crystal, case, functional, result
tetragonal (P42/nmc) ZrO2, "clamped to the polar phase's (101) plane at -2% biaxial strain, in its own lowest orientation", r2SCAN+rVV10, average transverse effective charge Z*T of Zr 5.45 e; average transverse effective charge Z*T of O -2.73 e
monoclinic P21/c phase of ZrO₂ with 1.56% uncompensated vacancies on the O sublattice, "clamped to the polar phase's (001) plane at +2% biaxial strain, in its own lowest orientation, Zr32O63 cell", r2SCAN+rVV10, average transverse effective charge Z*T of Zr 5.26 e; average transverse effective charge Z*T of O -2.67 e
"HfO₂ (tetragonal, P42/nmc) with [Zr] = 75% of cation sites and the dopants filling consecutive cation planes normal to the FE-phase a axis one by one", "stress-free, Zr24Hf8O64 cell", r2SCAN+rVV10, average transverse effective charge Z*T of Zr 5.43 e; average transverse effective charge Z*T of Hf 5.34 e; average transverse effective charge Z*T of O -2.70 e